First-principles data

stack of monoclinic HfO2(010) between TiN(001) electrodes with 3.7 more O per nm²
functional: DFT (PBEsol)
remark: one small model of the interface
number of Bader electrons gained by the electrode per interface area: -4.13 per nm²

stack of monoclinic HfO2(010) between W(110) electrodes
functional: LAK
remark: one small model of the interface
number of Bader electrons gained by the electrode per interface area: -1.64 per nm²